Computed values

IrCaSiN (P4/nmm, #129)
functional: DFT (r2SCAN)
field gradient Vzz (Ir): 34.1 ×10²¹ V/m²
field gradient's asymmetry (Ir): 0.00

β-silicon nitride, Gd at the Si position
functional: DD-RSH-CAM
remark: 4f levels left out
transition level above valence band (0/-1): 1.37 eV
transition level below conduction band (0/-1): 5.55 eV

HfGeTe (P4/nmm, #129), n-type carriers
functional: r2SCAN + SOC
remark: The undoped crystal's own electrons and holes change the coefficient by 10 μV/K or more up to 10²¹ per cm³ at 300 K, up to 10²¹ at 600 K and up to 10²¹ at 900 K, and the second set's often at heavier doping and lower temperature too. Those values, of which some even have their sign reversed, hang on the overlap, and on giving electrons and holes the same relaxation time. r2SCAN can close a real gap. HSE06 gives these bands no gap
Seebeck coefficient at 600 K (doping 1e+18 per cm³): 1 μV/K
Seebeck coefficient at 600 K (doping 1e+19 per cm³): 1 μV/K
Seebeck coefficient at 600 K (doping 1e+20 per cm³): 1 μV/K
Seebeck coefficient at 600 K (doping 1e+21 per cm³): 4 μV/K

cuspidine (Ca4Si2O7F2), O vacancy defect, site 4e at 0.3 0.54 0.84
functional: hybrid DFT (HSE06)
transition level above valence band (+2/0): 4.03 eV
transition level below conduction band (+2/0): 2.42 eV

Pt3Sn (P63/mmc)
functional: DFT (r2SCAN)
field gradient Vzz (Pt): -6.91 ×10²¹ V/m²
field gradient's asymmetry (Pt): 0.80

a-Si40N40O20, Ba at the Si position, mean over sites
functional: DFT (r2SCAN)
remark: the same calculation in HSE06 failed its lab check in oxides; a learned potential made the glass
transition level above valence band (0/-2): 0.97 eV

AgCaSr (I4mm, #107)
functional: DFT (r2SCAN)
resistivity times mean free path along worst axis: 25.6 ×10⁻¹⁶ Ω m²
spin polarisation of current: -1 %

CoFe (P4mm, #99)
functional: r2SCAN + SOC
magnetic anisotropy energy: -0.020 meV per magnetic atom

CdAg2O4 (I4_1/a, #88), Ag self-interstitial, in equilibrium with the phases into which the crystal would decompose
functional: r2SCAN with HSE06 band edges
formation energy with Fermi level at valence band top (charge +1): 0.91 eV

Ba4GeO (C2/c, #15)
functional: DFT (r2SCAN)
volume: 44.3 Å³ per atom

Ga2ZnTeSe3 (P1, #1)
functional: r2SCAN+rVV10
rms displacement at 298 K (Zn, a): 0.114 Å
rms displacement at 298 K (Zn, b): 0.112 Å
rms displacement at 298 K (Zn, c): 0.114 Å
rms displacement at 298 K (Ga, a): 0.105 Å
rms displacement at 298 K (Ga, b): 0.106 Å
rms displacement at 298 K (Ga, c): 0.100 Å

CuPt7Ge2 (I4/mmm, #139)
functional: DFT (r2SCAN)
quadrupole coupling size (Ge): 2.78 MHz
highest NQR line (Ge): 0.464 MHz

PoO2 (polonium dioxide) (Fm-3m, #225), Nb at the Po position, in the growth that favours it most
functional: r2SCAN with HSE06 band edges
formation energy with Fermi level in mid gap: -0.61 eV

MgCr2O10P2 (Fddd, #70)
functional: hybrid DFT (HSE06)
sizes of the largest moments within atomic spheres (Cr): 2.08 μB
sizes of the largest moments within atomic spheres (O): 0.45 μB

CaIr6Ge3Si (P-6m2)
functional: DFT (r2SCAN)
field gradient Vzz (Si): 0.95 ×10²¹ V/m²

Ti2CoTe4 (C2/m, #12)
functional: r2SCAN + SOC
magnetic anisotropy constant: 0.047 MJ/m³
magnetic anisotropy energy: 0.016 meV per magnetic atom

interface between Pt (111) and C (001) (diamond structure)
functional: r2SCAN+rVV10
remark: this method failed its lab check
contact angle: 29 degrees

VZrBa2S6 (Fm-3m, #225)
functional: DFT (r2SCAN)
mean Bader basin volume (Ba): 26.3 Å³
mean Bader basin volume (Zr): 12.1 Å³
mean Bader basin volume (V): 8.9 Å³
mean Bader basin volume (S): 26.6 Å³

Ir2LaCa2 (Immm, #71), 193Ir Mössbauer resonance
functional: DFT (r2SCAN)
quadrupole splitting (Ir): 3.09 mm/s
field gradient Vzz (Ir): 19.3 ×10²¹ V/m²
field gradient's asymmetry (Ir): 0.49

P6/mmm SrAg5(10-10) on Pnma SnS(100)
functional: r2SCAN+rVV10 with HSE06 band edges
remark: this method failed a lab check: a barrier's change between two metals on one substrate
electron barrier: 0.09 eV

In0.3125Al0.6875N/In0.125Ga0.875N on GaN(0001)
functional: HSE06 + SOC
remark: this method failed a lab check: barrier for holes
hole barrier from the first layer into the second: -0.319 eV

CdInPS (R3m), Mn on In's site, in the growth that favours it most
functional: r2SCAN+rVV10 with HSE06 band edges
remark: further charges may be stable
formation energy with Fermi level in mid gap: 1.14 eV

Zn4AuCu (C2/m, #12)
functional: DFT (r2SCAN)
field gradient Vzz (Au): 16.5 ×10²¹ V/m²
field gradient's asymmetry (Au): 0.28

SiSeS (Ima2, #46)
functional: r2SCAN+rVV10
rms displacement at 298 K (S, a): 0.120 Å
rms displacement at 298 K (S, b): 0.155 Å
rms displacement at 298 K (S, c): 0.157 Å